DFT results

BiB2O4(OH) (P31) by r2SCAN => B 2p PDOS per atom integrated over occupied states 1.0, VBM-referenced center of mass of the occupied B 2p partial DOS -5.90 eV, O 2p PDOS per atom integrated over occupied states 4.9, VBM-referenced center of mass of the occupied O 2p partial DOS -3.53 eV
AgNiF3 (R-3) by r2SCAN+U => Ag 4d PDOS per atom integrated over occupied states 9.9, VBM-referenced center of mass of the occupied Ag 4d partial DOS -0.94 eV, Ni 3d PDOS per atom integrated over occupied states 8.1, VBM-referenced center of mass of the occupied Ni 3d partial DOS -2.52 eV, F 2p PDOS per atom integrated over occupied states 5.7, VBM-referenced center of mass of the occupied F 2p partial DOS -4.01 eV
WMnRuAl (F-43m) by r2SCAN => W 5d PDOS per atom integrated over occupied states 4.7, centroid of the occupied W 5d PDOS (E<sub>F</sub> = 0) -3.52 eV, Mn 3d PDOS per atom integrated over occupied states 6.1, centroid of the occupied Mn 3d PDOS (E<sub>F</sub> = 0) -1.50 eV, Ru 4d PDOS per atom integrated over occupied states 7.4, centroid of the occupied Ru 4d PDOS (E<sub>F</sub> = 0) -3.35 eV
NaAgZn<sub>2</sub>Cl<sub>6</sub> (#15) by r2SCAN+rVV10 => Ag 4d PDOS per atom integrated over occupied states 9.9, VBM-referenced center of mass of the occupied Ag 4d partial DOS -1.53 eV, Zn 3d PDOS per atom integrated over occupied states 10, VBM-referenced center of mass of the occupied Zn 3d partial DOS -6.22 eV, Cl 3p PDOS per atom integrated over occupied states 5.7, VBM-referenced center of mass of the occupied Cl 3p partial DOS -2.82 eV
Rb<sub>2</sub>Ag<sub>2</sub>NpS<sub>4</sub> (#12) by r2SCAN+rVV10 => Rb 4p PDOS per atom integrated over occupied states 6.0, VBM-referenced center of mass of the occupied Rb 4p partial DOS -10.95 eV, Ag 4d PDOS per atom integrated over occupied states 9.8, VBM-referenced center of mass of the occupied Ag 4d partial DOS -3.76 eV, Np 6d PDOS per atom integrated over occupied states 2.3, Np 5f PDOS per atom integrated over occupied states 4.0
MnCuZnGa (#216) by r2SCAN => Mn 3d PDOS per atom integrated over occupied states 5.7, centroid of the occupied Mn 3d PDOS (E<sub>F</sub> = 0) -3.22 eV, Cu 3d PDOS per atom integrated over occupied states 9.8, centroid of the occupied Cu 3d PDOS (E<sub>F</sub> = 0) -3.63 eV, Zn 3d PDOS per atom integrated over occupied states 10, centroid of the occupied Zn 3d PDOS (E<sub>F</sub> = 0) -7.98 eV
Rb<sub>2</sub>Cd<sub>3</sub>SnP<sub>4</sub> (#8) by r2SCAN+rVV10 => Rb 4p PDOS per atom integrated over occupied states 6.0, centroid of the occupied Rb 4p PDOS (E<sub>F</sub> = 0) -11.73 eV, Cd 4d PDOS per atom integrated over occupied states 10, centroid of the occupied Cd 4d PDOS (E<sub>F</sub> = 0) -8.63 eV, Sn 5s PDOS per atom integrated over occupied states 1.3, centroid of the occupied Sn 5s PDOS (E<sub>F</sub> = 0) -8.29 eV
Rh<sub>8</sub>Zn (#139) by r2SCAN => Rh 4d PDOS per atom integrated over occupied states 8.2, centroid of the occupied Rh 4d PDOS (E<sub>F</sub> = 0) -2.96 eV, Zn 3d PDOS per atom integrated over occupied states 10, centroid of the occupied Zn 3d PDOS (E<sub>F</sub> = 0) -7.16 eV
ScNiIr (#74) by r2SCAN => Sc 3d PDOS per atom integrated over occupied states 1.9, centroid of the occupied Sc 3d PDOS (E<sub>F</sub> = 0) -2.61 eV, Ni 3d PDOS per atom integrated over occupied states 8.8, centroid of the occupied Ni 3d PDOS (E<sub>F</sub> = 0) -2.12 eV, Ir 5d PDOS per atom integrated over occupied states 8.1, centroid of the occupied Ir 5d PDOS (E<sub>F</sub> = 0) -3.34 eV
rhombohedral Cs₂UTe₃O₁₂ (R3̄m) by r2SCAN => Cs 5p PDOS per atom integrated over occupied states 6.0, centroid of the occupied Cs 5p PDOS (E<sub>F</sub> = 0) -8.51 eV, U 6d PDOS per atom integrated over occupied states 1.5, centroid of the occupied U 6d PDOS (E<sub>F</sub> = 0) -5.47 eV, U 5f PDOS per atom integrated over occupied states 2.6, centroid of the occupied U 5f PDOS (E<sub>F</sub> = 0) -2.36 eV
Ru<sub>3</sub>RhGa<sub>4</sub> (#47) by r2SCAN => Ru 4d PDOS per atom integrated over occupied states 7.5, centroid of the occupied Ru 4d PDOS (E<sub>F</sub> = 0) -2.04 eV, Rh 4d PDOS per atom integrated over occupied states 8.4, centroid of the occupied Rh 4d PDOS (E<sub>F</sub> = 0) -2.60 eV, Ga 4s PDOS per atom integrated over occupied states 0.9, centroid of the occupied Ga 4s PDOS (E<sub>F</sub> = 0) -7.55 eV
ScMg<sub>3</sub> (#194) by r2SCAN => Sc 3d PDOS per atom integrated over occupied states 2.3, centroid of the occupied Sc 3d PDOS (E<sub>F</sub> = 0) -0.91 eV
ZrPd<sub>4</sub>Al<sub>3</sub> (#166) by r2SCAN => Zr 4d PDOS per atom integrated over occupied states 2.8, centroid of the occupied Zr 4d PDOS (E<sub>F</sub> = 0) -2.40 eV, Pd 4d PDOS per atom integrated over occupied states 9.3, centroid of the occupied Pd 4d PDOS (E<sub>F</sub> = 0) -3.98 eV, Al 3p PDOS per atom integrated over occupied states 2.2, centroid of the occupied Al 3p PDOS (E<sub>F</sub> = 0) -3.81 eV
RbKCdBr4 (P21/m) by r2SCAN+rVV10 => Br 4p PDOS per atom integrated over occupied states 5.7, VBM-referenced center of mass of the occupied Br 4p partial DOS -1.13 eV
GaH2P3O10 (P21/c) by r2SCAN => Ga 4s PDOS per atom integrated over occupied states 0.5, VBM-referenced center of mass of the occupied Ga 4s partial DOS -7.28 eV, Ga 4p PDOS per atom integrated over occupied states 0.8, VBM-referenced center of mass of the occupied Ga 4p partial DOS -5.05 eV, H 1s PDOS per atom integrated over occupied states 0.4, VBM-referenced center of mass of the occupied H 1s partial DOS -7.24 eV
Zr2Pt3Au3 (R32) by r2SCAN => Zr 4d PDOS per atom integrated over occupied states 3.0, centroid of the occupied Zr 4d PDOS (E<sub>F</sub> = 0) -3.08 eV, Pt 5d PDOS per atom integrated over occupied states 9.0, centroid of the occupied Pt 5d PDOS (E<sub>F</sub> = 0) -3.51 eV, Au 5d PDOS per atom integrated over occupied states 9.6, centroid of the occupied Au 5d PDOS (E<sub>F</sub> = 0) -4.98 eV